DFT results

We ran r2SCAN+rVV10 on Ta₄Y₁₀O₂₅ (Pm) and found that its magnetic moment per atom is 0.00 Bohr magnetons per atom. We ran r2SCAN on Y₄Si₃ (I-43d) and found that its visible light transmittance of a film 10 nm thick is 32 %, its −ε1/ε2 at 633 nm is 0.00, its optical reflectivity at a wavelength of 633 nm is 48 %, its difference in %R between polarizations (λ = 633 nm) is 0 points, its mean interband contribution to Im ε between 800 and 2500 nm is 27.0 and its ⟨σ_abs⟩/V over the 700–1350 nm band for a small sphere in H₂O is 5.0 μm² per μm³.